Calculated properties

Crystal  Symmetry  Theory  Shear modulus [GPa]  Young's modulus E [GPa]  Poisson ratio (ν)  Density [g/cc]  Bulk modulus −V(∂P/∂V) [GPa]  Universal elastic anisotropy (AU)  measured
Sc12Co6Te  Im-3  r²SCAN  34.6  90.3  0.31  4.65  77.4  0.15  -
Ba3Zn8Ga3  C2/m, monoclinic  r²SCAN  26.9  67.5  0.26  6.02  44.7  0.75  -
La2Zn4GaAl3  P-4m2, tetragonal  r²SCAN  48.2  120  0.24  5.78  77.2  0.36  -
ZnGa2Se2S2  P1  r²SCAN  29.6  73.5  0.24  4.49  47.4  0.94  -
CoPtF6  P-31c, trigonal  r2SCAN+U  29.1  75.3  0.29  6.36  59.6  0.67  CoPtF6 (LiSbF6 type, R-3): density 6.09 g/cm³ (powder)
Ni3B  Pnma, orthorhombic  r²SCAN  89.5  240  0.34  8.48  251  0.54  density 8.2 g/cm³ (orthorhombic, theoretical density from lattice)
Zr2PdPt3Si4  P-4m2, tetragonal  r²SCAN  39.6  111  0.40  10.1  188  0.33  -
Mo4InGaC2  P-6m2, hexagonal  r²SCAN  92.4  239  0.29  8.83  192  0.27  -
C7H7BrO  P21, monoclinic  r2SCAN+rVV10  5.6  14.6  0.31  1.85  12.6  2.1  -
Ca2Pt6AlB  R-3m, rhombohedral  r²SCAN  57.5  153  0.33  12.1  147  0.55  -
C8H4N2  P21/c  r2SCAN+rVV10  5.2  13.9  0.32  1.40  11.9  1.7  -
NiSi(BO3)2  R-3  r2SCAN+U  126  314  0.25  4.20  197  0.96  -